formula	case	theory	remark	overall ΔE per removed atom [eV]
fluorinated (-111)-oriented slab of monoclinic HfO2 with 18.3 × 10¹⁴ fluorine atoms per cm²	reaction Hf* + 4 F* + 2 HNMe2(g) → Hf vacancy + HfF2(NMe2)2(g) + 2 HF(g) at a top Hf atom (originally bonded to 6 F; already out on the surface, 6.3 Å from its lattice site), rebuilt surface geometry, in-plane cell area 1.31 nm²	r²SCAN+rVV10	this method missed its lab check on which materials etch; the surface has many rebuilt forms, and lower ones may exist; the surface is metastable, as it has a lower form	4.85